Q: What does GGA-PBEsol give for the point defect Nᵢ× in La₂PtGa in P2₁/m (32 atoms per supercell)?
A: The density of states within about 0.4 eV of the Fermi level is 0.940 states/eV per atom.

Q: What does r²SCAN give for a neutral N interstitial in Mg2TaPd9 in P4/mmm (24-atom cell)?
A: The density of states within about 0.4 eV of the Fermi level is 0.528 states/eV per atom.

Task: estimate the r2SCAN+D3(BJ)-ATM result for a neutral He interstitial in Pd2SnSe3 in P-3 (36-atom cell).
Answer: density of states within about 0.4 eV of the Fermi level 0.472 states/eV per atom

Q: What does r²SCAN give for Li substituting for Ru in CsCl-type RuSi in Pm-3m (1 in 16)?
A: The density of states within about 0.4 eV of the Fermi level is 0.184 states/eV per atom.

Q: What does DFT-LDA give for the point defect Co_W in WAl₅ in P6₃22 (with 25% cobalt)?
A: The density of states within about 0.4 eV of the Fermi level is 0.333 states/eV per atom.

Q: What does HSE give for HfZrC₂ in P3m1?
A: The density of states within about 0.4 eV of the Fermi level is 0.105 states/eV per atom.

Q: What does BEEF-vdW give for a neutral N interstitial in Zr4InGeN2 in P-6m2 (32-atom cell)?
A: The density of states within about 0.4 eV of the Fermi level is 0.431 states/eV per atom.

Q: What does rev-vdW-DF2 give for the point defect v_Ta× (site 3 of 3) in Zr₃Ta₅C₈ in C2/m (48 atoms per supercell)?
A: The density of states within about 0.4 eV of the Fermi level is 0.287 states/eV per atom.

Task: estimate the DFT-LDA result for the point defect Pb_Ge (site 2 of 2) in SrCaRh₂Ge₂ in P4mm (with 25% lead).
Answer: density of states within about 0.4 eV of the Fermi level 0.650 states/eV per atom

Task: estimate the HSE result for the point defect B_N (next to 6 V) in NbVN₂ in P6̄m2 (sublattice concentration 1/24).
Answer: density of states within about 0.4 eV of the Fermi level 0.245 states/eV per atom

Q: What does GGA-PBEsol give for the point defect Bi_Nb (site 3 of 3) in BaNb₇O₉ in P4/mmm (sublattice concentration 1/14)?
A: The density of states within about 0.4 eV of the Fermi level is 0.292 states/eV per atom.

Task: estimate the HSEsol result for Ti6TaMoCu4 in I4/mmm.
Answer: density of states within about 0.4 eV of the Fermi level 0.927 states/eV per atom and highest zone-centre vibration of the computed cell 280.2 cm⁻¹

Task: estimate the GGA-PBEsol result for V₃BC in Cmcm.
Answer: density of states within about 0.4 eV of the Fermi level 0.447 states/eV per atom, shear modulus (Hill average) 170.6 GPa, Young's modulus (Hill average) 423.7 GPa, highest zone-centre vibration of the computed cell 810.8 cm⁻¹, energy of mixing from V3C2 and V3B2 in the Cmcm structure -148.3 meV/atom and Poisson's ratio (Hill average) 0.242

Q: What does r²SCAN give for Y₂PSe in Cmcm?
A: The density of states within about 0.4 eV of the Fermi level is 0.363 states/eV per atom.

Q: What does TM give for Ni substituting for Ir (next to 6 Ir, 4 Mg and 4 Zr) in MgZr2Ir3 in P4/mmm (1 in 12)?
A: The density of states within about 0.4 eV of the Fermi level is 0.557 states/eV per atom.

Q: What does LAK give for Mg₆In₂Ga in P6̄2m (remark: doubtful)?
A: The density of states within about 0.4 eV of the Fermi level is 0.290 states/eV per atom.

Task: estimate the r2SCAN+SOC result for the point defect Pt_Pd× in PtPdAgGa in P4mm (32 atoms per supercell).
Answer: density of states within about 0.4 eV of the Fermi level 0.252 states/eV per atom

Q: What does r2SCAN-L give for the point defect Si_Co× in LaIrCoSi₂ in I4̄m2 (25 atoms per supercell)?
A: The density of states within about 0.4 eV of the Fermi level is 0.536 states/eV per atom.

Q: What does r²SCAN give for B substituting for C (site 1 of 3) in Nb2V2C3 in R3m (1 in 12)?
A: The density of states within about 0.4 eV of the Fermi level is 0.564 states/eV per atom.

In the lab, SrMnO3 (Pm-3m) shows an ordered moment of 2.6 μB (cubic perovskite, for Mn).
Q: What does vdW-DF2 give for cubic perovskite strontium manganite?
A: The density of states within about 0.4 eV of the Fermi level is 0.418 states/eV per atom, the spin polarisation near the Fermi level is 72.58 % and the largest spin moment on one atom is 2.522 μB.

Q: What does WC give for TiMoC in R3m?
A: The density of states within about 0.4 eV of the Fermi level is 0.745 states/eV per atom.

Task: estimate the LAK result for MgCuSi in P31m.
Answer: density of states within about 0.4 eV of the Fermi level 0.373 states/eV per atom

Q: What does GGA-PBEsol give for the point defect v_Ti× (next to 1 Ti, 12 Zn and 3 Zr) in ZrTi₃Zn₈ in P3m1 (36 atoms per supercell)?
A: The density of states within about 0.4 eV of the Fermi level is 0.734 states/eV per atom, the spin polarisation near the Fermi level is -11.21 %, the net spin moment of the cell is 10.31 μB and the largest spin moment on one atom is 1.016 μB.

Task: estimate the vdW-DF3-opt1 result for the point defect Cᵢ× in ScZr₃Sn₂ in P4̄m2 (24 atoms per supercell).
Answer: density of states within about 0.4 eV of the Fermi level 0.776 states/eV per atom